## NaMoO3 (space group Pnma, No. 62)
DFT (r2SCAN) results
V/N: 11.3 Å³ per atom

## half-Heusler LiCdP (space group F-43m)
DFT (r2SCAN) results
V/N: 18.8 Å³ per atom